Computed values

* ordered In0.25Al0.75P (P-43m), substitutional C on the Al site (C_Al), ordered phase of the alloy: DD-RSH-CAM nearest-neighbour distance d_NN of C (neighbour: P), charge +1 1.98 angstrom, displacement of C from the lattice site in charge state +1 0.02 angstrom, nearest-neighbour distance d_NN of C (neighbour: P), charge 0 1.87 angstrom, displacement of C from the lattice site in charge state 0 0.56 angstrom, nearest-neighbour distance d_NN of C (neighbour: P), charge -1 1.83 angstrom, displacement of C from the lattice site in charge state -1 0.87 angstrom